Computed values

We ran r2SCAN on ordered Mg0.5Zn0.5Se [#115] (+2.25% shear strain between [100] and [001]) and found that its mean distance to the nearest neighbour is 2.487 Å, its shortest distance from Se to its first shell of neighbours is 2.464 Å and its longest distance from Se to its first shell of neighbours is 2.562 Å.
When SrIrGe2 [#166] (+2.25% biaxial strain in the (0001) plane, other dimensions held) is calculated with PBEsol, the mean distance to the nearest neighbour is 2.722 Å, the shortest distance from Sr to its first shell of neighbours is 3.167 Å and the longest distance from Sr to its first shell of neighbours is 3.167 Å.